DFT-PBEsol predicts that polar orthorhombic (Pca21) HfO2 with Gd on 6.25% of the cation sites and compensating vacancies on 1.56% of the O sites ((001) film at +1% biaxial strain, one quasi-random Hf30Gd2O63 cell, uniform polarization reversal with the polar and spacer layers swapping roles) (remark: not checked against measurements) has a switching barrier E_b of 32.7 meV per formula unit, a reaction energy of polarization switching, E_final − E_initial, without dopant rearrangement of 15.3 meV per formula unit and a spontaneous polarization P_s (half the switched charge along c) of 45.8 μC/cm². DFT (LDA) gives calcium- and hafnium-codoped wurtzite AlN, with 8.33% and 8.33% of cation sites occupied, respectively ((0001)-oriented film at +2% epitaxial strain, biaxial, one Al40Ca4Hf4N48 special quasirandom structure, uniform switching through the hexagonal layered (h-BN-type) phase) (remark: not checked against measurements) a switching barrier E_b of 196.1 meV per formula unit, a reaction energy of polarization switching, E_final − E_initial, without dopant rearrangement of 11.2 meV per formula unit and a spontaneous polarization P_s (half the switched charge along c) of 110.7 μC/cm². DFT-PBEsol predicts that polar orthorhombic (Pca21) ZrO2 with Al on 6.25% of the cation sites and H on 3.12% of the anion sites (stress-free, one quasi-random Zr30Al2O62H2 cell, lowest unconstrained path found for polarization reversal in 32 formula units) (remark: not checked against measurements) has a switching barrier E_b of 35.2 meV per formula unit. r2SCAN+rVV10 predicts that B4 GaN with 2.08% As occupancy of the anion site (unstressed, Ga48N47As simulation cell, collective (uniform) polarization switching through a layered hexagonal intermediate structure) (remark: not checked against measurements) has a switching barrier E_b of 492.3 meV per formula unit, a reaction energy of polarization switching, E_final − E_initial, without dopant rearrangement of 0.0 meV per formula unit and a spontaneous polarization P_s (half the switched charge along c) of 132.8 μC/cm². DFT-r2SCAN gives polar orthorhombic (Pca21) ZrO2 with Sc on 12.5% of the cation sites and compensating vacancies on 3.12% of the O sites ((001) film at +2% biaxial strain, one quasi-random Zr28Sc4O62 cell, uniform polarization reversal with the polar and spacer layers swapping roles) (remark: not checked against measurements; the polar phase is strongly distorted) a switching barrier E_b of 21.0 meV per formula unit, a reaction energy of polarization switching, E_final − E_initial, without dopant rearrangement of 17.0 meV per formula unit and a spontaneous polarization P_s (half the switched charge along c) of 31.0 μC/cm². DFT-r2SCAN predicts that barium-doped Hf0.5Zr0.5O2 in the polar Pca2_1 phase, Ba on 3.12% of cation sites with compensating V_O on 1.56% of O sites (film orientation (001), +1% biaxial strain, single quasi-random Zr16Hf15BaO63 supercell, lowest unconstrained path located for switching 32 formula units) (remark: not checked against measurements; the path passes a structure below both polar states) has a switching barrier E_b of 29.7 meV per formula unit. HSE06 on r2SCAN+rVV10 geometries gives yttrium-doped HfO2 in the polar Pca2_1 phase, Y on 6.25% of cation sites with compensating V_O on 1.56% of O sites ((001)-oriented film at 0% epitaxial strain, biaxial, one Hf30Y2O63 special quasirandom structure, uniform switching through the t-phase) (remark: not checked against measurements; the tetragonal structure is no minimum here, so the path may pass by others) a switching barrier E_b of 66.2 meV per formula unit. HSE06 on r2SCAN+rVV10 geometries predicts that magnesium- and titanium-codoped wurtzite GaN, with 8.33% and 8.33% of cation sites occupied, respectively (film orientation (0001), 0% biaxial strain, single quasi-random Ga40Mg4Ti4N48 supercell, lowest unconstrained path located for switching 48 formula units) (remark: not checked against measurements) has a switching barrier E_b of 95.9 meV per formula unit. HSE06 on r2SCAN+rVV10 geometries predicts that wurtzite AlN with O on 6.25% of the anion sites and compensating vacancies on 2.08% of the cation sites ((0001) film at -2% biaxial strain, Al47N45O3 cell, lowest unconstrained path found for polarization reversal in 48 formula units) (remark: not checked against measurements) has a switching barrier E_b of 88.1 meV per formula unit. DFT-PBEsol predicts that polar orthorhombic (Pca21) Hf0.5Zr0.5O2 with Ti on 12.5% of the cation sites ((001) film at -2% biaxial strain, one quasi-random Hf14Zr14Ti4O64 cell, uniform polarization reversal with oxygen crossing the cation planes, through Pbcm) (remark: not checked against measurements) has a switching barrier E_b of 103.5 meV per formula unit, a reaction energy of polarization switching, E_final − E_initial, without dopant rearrangement of 0.3 meV per formula unit and a spontaneous polarization P_s (half the switched charge along c) of 65.1 μC/cm². r2SCAN+rVV10 gives polar orthorhombic (Pca21) HfO2 with Y on 3.12% of the cation sites and P on 3.12% of the cation sites (fully relaxed, one Hf30YPO64 SQS, uniform shift-across (SA) switching path through Pbcm, O passing through the cation planes) (remark: not checked against measurements) a switching barrier E_b of 172.6 meV per formula unit, a reaction energy of polarization switching, E_final − E_initial, without dopant rearrangement of 4.0 meV per formula unit and a spontaneous polarization P_s (half the switched charge along c) of 74.3 μC/cm². r2SCAN+rVV10 predicts that polar orthorhombic (Pca21) HfO2 with La on 3.12% of the cation sites and V on 3.12% of the cation sites (zero stress, single Hf30LaVO64 SQS, homogeneous polarization switching via the tetragonal phase) (remark: not checked against measurements; the tetragonal structure is distorted) has a switching barrier E_b of 50.6 meV per formula unit, a reaction energy of polarization switching, E_final − E_initial, without dopant rearrangement of -10.0 meV per formula unit and a spontaneous polarization P_s (half the switched charge along c) of 48.9 μC/cm². DFT (LDA) gives polar orthorhombic Hf0.75Zr0.25O2 (space group 29) with a cation-site Si fraction of 3.12% (zero stress, single Hf23Zr8SiO64 SQS, homogeneous polarization switching via the tetragonal phase) (remark: not checked against measurements; the tetragonal structure is distorted) a switching barrier E_b of 36.5 meV per formula unit, a reaction energy of polarization switching, E_final − E_initial, without dopant rearrangement of -1.6 meV per formula unit and a spontaneous polarization P_s (half the switched charge along c) of 51.9 μC/cm². DFT (LDA) predicts that column-ordered wurtzite AlN with dopants occupying complete c-axis columns (Mg on 25% and Hf on 25% of all cation sites) (unstressed, Al24Mg12Hf12N48 simulation cell, collective (uniform) polarization switching through a layered hexagonal intermediate structure) (remark: not checked against measurements) has a switching barrier E_b of 24.9 meV per formula unit, a reaction energy of polarization switching, E_final − E_initial, without dopant rearrangement of -1.5 meV per formula unit and a spontaneous polarization P_s (half the switched charge along c) of 89.8 μC/cm². DFT-PBEsol gives europium-doped HfO2 in the polar Pca2_1 phase, Eu on 6.25% of cation sites with compensating V_O on 1.56% of O sites (all stresses relaxed to zero, one SQS model Hf30Eu2O63, homogeneous (not domain-wall) switching with polar and spacer layers swapped) (remark: not checked against measurements; another path to the same state is lower) a switching barrier E_b of 88.6 meV per formula unit. DFT (LDA) gives cation-deficient wurtzite Zn0.67Mg0.33O with 4.17% of cation sites vacant to compensate Ge on 4.17% of cation sites (zero pressure, single Zn28Mg16Ge2O48 SQS realization, uniform (no nucleation or domain walls) switching through the layered hexagonal structure) (remark: not checked against measurements) a switching barrier E_b of 24.4 meV per formula unit, a reaction energy of polarization switching, E_final − E_initial, without dopant rearrangement of -2.6 meV per formula unit and a spontaneous polarization P_s (half the switched charge along c) of 81.2 μC/cm². DFT-r2SCAN predicts that ZnO (wurtzite), Cd content 8.33% of cation sites ((0001)-oriented film at +3% epitaxial strain, biaxial, one Zn44Cd4O48 special quasirandom structure, uniform switching through the hexagonal layered (h-BN-type) phase) (remark: not checked against measurements) has a switching barrier E_b of 112.0 meV per formula unit, a reaction energy of polarization switching, E_final − E_initial, without dopant rearrangement of 0.0 meV per formula unit and a spontaneous polarization P_s (half the switched charge along c) of 69.8 μC/cm². DFT-r2SCAN predicts that gadolinium-doped HfO2 in the polar Pca2_1 phase, Gd on 12.5% of cation sites with compensating V_O on 3.12% of O sites ((001) film, 0% biaxial strain, Hf28Gd4O62 SQS cell, homogeneous polarization switching via Pbcm with O crossing the cation planes) (remark: not checked against measurements) has a switching barrier E_b of 188.3 meV per formula unit, a reaction energy of polarization switching, E_final − E_initial, without dopant rearrangement of 27.6 meV per formula unit and a spontaneous polarization P_s (half the switched charge along c) of 69.9 μC/cm². DFT-PBEsol gives indium- and lanthanum-codoped wurtzite AlN, with 4.17% and 4.17% of cation sites occupied, respectively (zero pressure, single Al44In2La2N48 SQS realization, lowest switching path found with all atoms free to move independently, 48 f.u.) (remark: not checked against measurements) a switching barrier E_b of 79.6 meV per formula unit. r2SCAN+rVV10 predicts that ferroelectric orthorhombic (Pca2_1) Hf0.5Zr0.5O2 with 1.56% uncompensated oxygen vacancies (per O site) ((111) film, +2% biaxial strain, Hf16Zr16O63 SQS cell, homogeneous polarization switching via Pbcm with O crossing the cation planes) (remark: not checked against measurements) has a switching barrier E_b of 157.7 meV per formula unit, a reaction energy of polarization switching, E_final − E_initial, without dopant rearrangement of -3.1 meV per formula unit, a spontaneous polarization P_s (half the switched charge along c) of 70.0 μC/cm² and a spontaneous polarisation normal to the film surface, P_s,⊥ of 39.9 μC/cm². DFT-r2SCAN predicts that wurtzite Al0.67Sc0.33N with Zn on 2.08% of the cation sites and O on 2.08% of the anion sites (stress-free, one quasi-random Al31Sc16ZnN47O cell, uniform polarization reversal through the layered hexagonal structure) (remark: not checked against measurements) has a switching barrier E_b of 89.8 meV per formula unit and a reaction energy of polarization switching, E_final − E_initial, without dopant rearrangement of 5.8 meV per formula unit. DFT (LDA) predicts that polar orthorhombic (Pca21) HfO2 with Si on 3.12% of the cation sites and Sn on 3.12% of the cation sites (zero stress, single Hf30SiSnO64 SQS, homogeneous polarization switching via the tetragonal phase) (remark: not checked against measurements; the tetragonal structure is distorted) has a switching barrier E_b of 52.9 meV per formula unit, a reaction energy of polarization switching, E_final − E_initial, without dopant rearrangement of 3.8 meV per formula unit and a spontaneous polarization P_s (half the switched charge along c) of 52.3 μC/cm². HSE06 on r2SCAN+rVV10 geometries predicts that polar orthorhombic (Pca21) Hf0.5Zr0.5O2 with Y on 12.5% of the cation sites and F on 6.25% of the anion sites (all stresses relaxed to zero, one SQS model Hf14Zr14Y4O60F4, homogeneous (not domain-wall) switching with polar and spacer layers swapped) (remark: not checked against measurements) has a switching barrier E_b of 71.8 meV per formula unit. r2SCAN+rVV10 gives polar orthorhombic (Pca21) Hf0.5Zr0.5O2 with La on 3.12% of the cation sites and H on 1.56% of the anion sites (zero stress, single Zr16Hf15LaO63H SQS, homogeneous polarization switching via the tetragonal phase) (remark: not checked against measurements) a switching barrier E_b of 62.9 meV per formula unit, a reaction energy of polarization switching, E_final − E_initial, without dopant rearrangement of 14.2 meV per formula unit and a spontaneous polarization P_s (half the switched charge along c) of 51.3 μC/cm².